V5Cr4Zn [P4/mmm], (110)-oriented surface, 4.1 Å thick film by MACE-MPA-0 (machine-learned potential) → specific surface energy 2.3 J/m2